Calculated properties

DFT-PBEsol run on trigonal Al1 As1 In1 Sb1 [P3m1] finished: elastic constant C44 = 21.08 GPa, Poisson's ratio (Hill average) = 0.290, Vickers hardness (empirical estimate) = 4.002 GPa, longitudinal speed of sound in a polycrystal = 4.278 km/s, transverse speed of sound in a polycrystal = 2.326 km/s, elastic Debye temperature = 252.4 K
DFT-r2SCAN run on zinc-blende SiGe [F-43m] finished: Poisson's ratio (Hill average) = 0.205, Vickers hardness (empirical estimate) = 9.532 GPa, longitudinal speed of sound in a polycrystal = 6.601 km/s, transverse speed of sound in a polycrystal = 4.020 km/s, elastic Debye temperature = 476.1 K